Simulation summary

formula & space group & case & theory & remark & result \\
\hline
MgGd$_3$AlS$_7$ & #173 & neutral Al interstitial ($\mathrm{Al_{i}}$), supercell of 24 atoms & DFT (PBEsol) & - & total spin magnetic moment of the cell 41 μ_B; maximum local spin moment 6.839 μ_B \\
MgZn$_3$Se$_3$Te & #160 & Cu incorporated on the Zn sublattice ($\mathrm{Cu_{Zn}}$) (site 3 of 3), 1-in-12 replacement & DFT (PBEsol) & doubtful: the moment doesn't fit the electron count, so bands are partly filled on this k-mesh & total spin magnetic moment of the cell 0.556 μ_B; maximum local spin moment 0.114 μ_B \\
zinc-blende CdS & F-43m & Pd substituting for Cd, 1 in 16 & DFT-LDA & - & total spin magnetic moment of the cell 2 μ_B; maximum local spin moment 0.856 μ_B \\
HNiOF & #160 & neutral vacancy on the H sublattice ($\mathrm{V_{H}}$), supercell of 28 atoms & DFT (PBEsol) & - & total spin magnetic moment of the cell 13 μ_B; maximum local spin moment 1.587 μ_B \\
Mg$_2$Cd$_2$S$_3$Te & #156 & P incorporated on the Te sublattice ($\mathrm{P_{Te}}$), 1-in-4 replacement & BEEF-vdW & doubtful: the moment doesn't fit the electron count, so bands are partly filled on this k-mesh & total spin magnetic moment of the cell 0.557 μ_B; maximum local spin moment 0.099 μ_B \\
P$_2$WO$_8$ & #12 & Si incorporated on the P sublattice ($\mathrm{Si_{P}}$) (site 2 of 2), 1-in-8 replacement & BEEF-vdW & - & total spin magnetic moment of the cell 1 μ_B; maximum local spin moment 0.419 μ_B \\
SrTa$_4$O$_{11}$ & #182 & Sc incorporated on the Ta sublattice ($\mathrm{Sc_{Ta}}$) (site 1 of 2), 1-in-8 replacement & DFT (PBEsol) & - & total spin magnetic moment of the cell 2 μ_B; maximum local spin moment 0.130 μ_B \\
monoclinic LaTaO$_4$ & #14 & Pb incorporated on the Ta sublattice ($\mathrm{Pb_{Ta}}$), 25% Pb doping & PBEsol+SOC & - & total spin magnetic moment of the cell 0.993 μ_B; maximum local spin moment 0.343 μ_B; largest absolute orbital contribution to an atom's magnetic moment 0.002 μ_B \\